DFT results

Crystal  Space group  System  Functional  Remark  Result
3R-MoSeS  R3m  interstitial H  r²SCAN+rVV10 with HSE06 band edges  -  unpaired electron number in the q = +1 state 0.00; unpaired electron number in the q = 0 state 1; unpaired electron number in the q = -1 state 0.00
monoclinic ZrO2  -  La dopant on a Zr site  r2SCAN meta-GGA  the host may rearrange around La_Zr(+1)  ε(+/0) − Ev -0.12 eV